formula & symmetry & theory & remark & result & experiment \\
\hline
HfSc22EuTe12S24 & Pmm2, No. 25 & r²SCAN+rVV10 & the magnetic order is undecided & max. atomic moment 6.62 Bohr magnetons; saturation magnetic polarisation J$_s$ 0.05 T; energy of the lowest non-ferromagnetic order relative to the ferromagnetic state 0.0 meV per magnetic atom & - \\
Mo13S25 & Pmma & r²SCAN+D4 & - & max. atomic moment 0.45 Bohr magnetons; saturation magnetic polarisation J$_s$ 0.00 T; abs((N_↑ − N_↓)/(N_↑ + N_↓)) at E$_F$ 0.00 %; energy of the lowest non-ferromagnetic order relative to the ferromagnetic state -24 meV per magnetic atom & - \\
LaNiB & P4/nmm & r2SCAN meta-GGA & the magnetic order is undecided & max. atomic moment 0.29 Bohr magnetons; saturation magnetic polarisation J$_s$ 0.00 T; abs((N_↑ − N_↓)/(N_↑ + N_↓)) at E$_F$ 0.00 %; energy of the lowest non-ferromagnetic order relative to the ferromagnetic state -3 meV per magnetic atom & - \\
ThUPt$_2$ & Pmmn & r2SCAN meta-GGA & - & max. atomic moment 2.39 Bohr magnetons; saturation magnetic polarisation J$_s$ 0.00 T; abs((N_↑ − N_↓)/(N_↑ + N_↓)) at E$_F$ 0.00 %; energy of the lowest non-ferromagnetic order relative to the ferromagnetic state -36 meV per magnetic atom & - \\
Rb3W2Si2N8 & P-4m2 & r2SCAN meta-GGA & the magnetic order is undecided & max. atomic moment 0.11 Bohr magnetons; saturation magnetic polarisation J$_s$ 0.04 T; abs((N_↑ − N_↓)/(N_↑ + N_↓)) at E$_F$ 39 %; energy of the lowest non-ferromagnetic order relative to the ferromagnetic state 1 meV per magnetic atom & - \\
FeCo$_2$Si$_3$ & Cmmm & r2SCAN meta-GGA & - & max. atomic moment 0.92 Bohr magnetons; saturation magnetic polarisation J$_s$ 0.40 T; abs((N_↑ − N_↓)/(N_↑ + N_↓)) at E$_F$ 60 %; energy of the lowest non-ferromagnetic order relative to the ferromagnetic state 54 meV per magnetic atom & - \\
Mn$_5$Fe$_3$As$_4$ & P$\bar{4}$2m & r2SCAN meta-GGA & - & max. atomic moment 3.95 Bohr magnetons; saturation magnetic polarisation J$_s$ 0.00 T; abs((N_↑ − N_↓)/(N_↑ + N_↓)) at E$_F$ 0.00 %; energy of the lowest non-ferromagnetic order relative to the ferromagnetic state -138 meV per magnetic atom & - \\
Co3RuPd2 & R3m & r2SCAN meta-GGA & the magnetic order is undecided & max. atomic moment 2.10 Bohr magnetons; saturation magnetic polarisation J$_s$ 0.23 T; abs((N_↑ − N_↓)/(N_↑ + N_↓)) at E$_F$ 15 %; energy of the lowest non-ferromagnetic order relative to the ferromagnetic state -28 meV per magnetic atom & - \\
Th2S3-type Ti$_2$O$_3$ & - & r²SCAN+U & - & max. atomic moment 0.52 Bohr magnetons; saturation magnetic polarisation J$_s$ 0.00 T & - \\
Heusler Au$_2$MnAl & - & r2SCAN meta-GGA & - & max. atomic moment 4.10 Bohr magnetons; saturation magnetic polarisation J$_s$ 0.75 T; abs((N_↑ − N_↓)/(N_↑ + N_↓)) at E$_F$ 31 %; energy of the lowest non-ferromagnetic order relative to the ferromagnetic state 5 meV per magnetic atom & saturation magnetisation = 0.406 T (low temperature, T to 0 K) \\
ZrWMn & Imma & r2SCAN meta-GGA & - & max. atomic moment 2.47 Bohr magnetons; saturation magnetic polarisation J$_s$ 0.00 T; abs((N_↑ − N_↓)/(N_↑ + N_↓)) at E$_F$ 0.00 %; energy of the lowest non-ferromagnetic order relative to the ferromagnetic state -63 meV per magnetic atom & - \\
HfFe2Si2 & I4/mmm & r2SCAN meta-GGA & - & max. atomic moment 2.51 Bohr magnetons; saturation magnetic polarisation J$_s$ 0.00 T; abs((N_↑ − N_↓)/(N_↑ + N_↓)) at E$_F$ 0.00 %; energy of the lowest non-ferromagnetic order relative to the ferromagnetic state -17 meV per magnetic atom & - \\
Mg7Co2O9 & C2/m & HSE06 hybrid DFT & - & max. atomic moment 2.60 Bohr magnetons; saturation magnetic polarisation J$_s$ 0.00 T; energy of the lowest non-ferromagnetic order relative to the ferromagnetic state -46 meV per magnetic atom & - \\
Cu(NO3)2 & R-3 & r²SCAN+U+rVV10 & - & max. atomic moment 0.69 Bohr magnetons; saturation magnetic polarisation J$_s$ 0.10 T; energy of the lowest non-ferromagnetic order relative to the ferromagnetic state 1 meV per magnetic atom & - \\
Fe$_5$GaGe$_2$ & I4/mmm & r2SCAN meta-GGA & - & max. atomic moment 2.80 Bohr magnetons; saturation magnetic polarisation J$_s$ 1.52 T; abs((N_↑ − N_↓)/(N_↑ + N_↓)) at E$_F$ 40 %; energy of the lowest non-ferromagnetic order relative to the ferromagnetic state 64 meV per magnetic atom & - \\
AlCr$_2$N$_3$ & P$\bar{3}$m1 & r²SCAN+rVV10 & - & max. atomic moment 2.31 Bohr magnetons; saturation magnetic polarisation J$_s$ 0.00 T; energy of the lowest non-ferromagnetic order relative to the ferromagnetic state -254 meV per magnetic atom & - \\